We ran LDA on D022 TiAl3 (under biaxial strain of -1.5% in the (001) plane) and found that its D(E) averaged from about 0.2 eV below to about 0.2 eV above E_F is 0.404 states/eV per atom and its ⟨v_F⟩ is 4.829 10⁵ m/s.
In the lab, unstrained SnO2 (P42/mnm) shows a shear modulus of 98 GPa (polycrystal, 293 K) and a Young's modulus of 263 GPa (298 K). We ran PBE on SnO2 (P42/nmc) (at the lattice parameters of ZrO2) and found that its polycrystalline shear modulus in the Voigt-Reuss-Hill approximation is 35.19 GPa, its modulus of elasticity (Hill average) is 99.16 GPa, its elastic stiffness constant C11 is 271.0 GPa, its elastic stiffness constant C12 is 235.3 GPa and its elastic stiffness constant C13 is 89.62 GPa.
We ran PBE+D3(BJ) on bulk Janus 3R-MoSSe (under biaxial strain of +2% in the (0001) plane) and found that its (0001) out-of-plane strain is -1.145 %.
We ran WC on Li2Pt (P6/mmm) and found that its elastic stiffness constant C33 is 266.8 GPa, its elastic stiffness constant C44 is 19.35 GPa, its Poisson's ratio from the Hill-averaged bulk and shear moduli is 0.304, its aggregate compressional wave velocity V_P is 3.730 km s⁻¹, its polycrystalline transverse sound velocity is 1.978 km s⁻¹ and its θ_D from the mean sound velocity is 277.2 K.
We ran PBEsol on hexagonal close-packed Ru and found that its lowest optical phonon frequency at Γ (imaginary shown as negative) is 204.7 cm-1.
When RhCo6Ni5 (P3m1) is calculated with PET-OMat-S (machine-learned potential), the B_0 is 192 GPa.
When LiAgF2 (P63/mmc) is calculated with PBEsol, the calculated VBM–CBM gap is 1.6 eV.
We ran LDA on 1T-VS2 and found that its magnetic moment per atom is 0.0 μB per atom.
When Ti4N4SO (Cm) (sheared by +1.12% between the [001] and [010] axes) is calculated with PBE, the electron effective mass is 1.01 m_0.
When ZrTi6N7 (R-3m) (+1.5% uniaxial strain along [1-100]) is calculated with GFN1-xTB (tight binding), the V/N is 9 Å³/atom.
We ran LDA on La2AlRuSe6 (P4/mmm) and found that its D(E) averaged from about 0.2 eV below to about 0.2 eV above E_F is 0.619 states/eV per atom and its spin polarisation near the Fermi level is -35.45 %.
We ran MS2 on Ge2CO6 (C2) and found that its calculated minimum vertical band gap is 4.266 eV.